Calculated properties

Compound & Space group & Case & Theory & net magnetization [Bohr magnetons per atom] \\
\hline
Hf1 S4 V1 & I-4 & ferromagnetic & HSE06 hybrid DFT & 0.17 \\
Ag1 Al6 Co5 & Cmmm & - & SCAN+rVV10 & 0.29 \\